Simulation summary

* half-Heusler LiZnAs [F4̄3m]: HSE06 (remark: without LO-TO splitting) maximum zone-center phonon frequency (no LO-TO splitting) 326 cm⁻¹
* tetragonal UO₂(SO₄) [P4₁22]: r2SCAN (remark: without LO-TO splitting) maximum zone-center phonon frequency (no LO-TO splitting) 1221 cm⁻¹
* monoclinic CsNaPdP₂ [C2/m]: r2SCAN+rVV10 (remark: without LO-TO splitting) maximum zone-center phonon frequency (no LO-TO splitting) 527 cm⁻¹
* monoclinic CaO₂ [C2/c]: HSE06 (remark: without LO-TO splitting) maximum zone-center phonon frequency (no LO-TO splitting) 961 cm⁻¹
* rhombohedral Li₂SbAsTe₄ [R3̄m]: r2SCAN+rVV10 (remark: without LO-TO splitting) maximum zone-center phonon frequency (no LO-TO splitting) 281 cm⁻¹
* Sc3Ga5O12 [Ia-3d]: r2SCAN (remark: without LO-TO splitting) maximum zone-center phonon frequency (no LO-TO splitting) 795 cm⁻¹
* orthorhombic AgBiI₄ [Imma]: r2SCAN+rVV10 (remark: without LO-TO splitting) maximum zone-center phonon frequency (no LO-TO splitting) 136 cm⁻¹
* NaScTi2O6 [P21/m]: HSE06 (remark: without LO-TO splitting) maximum zone-center phonon frequency (no LO-TO splitting) 833 cm⁻¹
* monoclinic SiP₂O₇ [P2₁/c]: r2SCAN (remark: without LO-TO splitting) maximum zone-center phonon frequency (no LO-TO splitting) 1294 cm⁻¹ [measured: SiP2O7 (cubic, Pa-3): highest zone-centre phonon = 1234 cm⁻¹ (polycrystal, Ag mode, Raman spectroscopy)]
* tetragonal KClF [I4/mmm]: HSE06 (remark: without LO-TO splitting) maximum zone-center phonon frequency (no LO-TO splitting) 496 cm⁻¹
* TlPO3 [P-421c]: r2SCAN+rVV10 (remark: without LO-TO splitting) maximum zone-center phonon frequency (no LO-TO splitting) 1283 cm⁻¹
* tetragonal PbBiO₂Cl [P4/mmm]: r2SCAN (remark: without LO-TO splitting) maximum zone-center phonon frequency (no LO-TO splitting) 506 cm⁻¹
* monoclinic LiPF₆ [P2₁/c]: r2SCAN+rVV10 (remark: without LO-TO splitting) maximum zone-center phonon frequency (no LO-TO splitting) 921 cm⁻¹
* tetragonal CsBF₄ [P4/nbm]: r2SCAN (remark: without LO-TO splitting) maximum zone-center phonon frequency (no LO-TO splitting) 1082 cm⁻¹
* orthorhombic CsLi₂Cl₃ [Imm2]: r2SCAN (remark: without LO-TO splitting) maximum zone-center phonon frequency (no LO-TO splitting) 385 cm⁻¹
* Zn2(NH2)Br3 [Pc]: r2SCAN+rVV10 (remark: without LO-TO splitting) maximum zone-center phonon frequency (no LO-TO splitting) 3486 cm⁻¹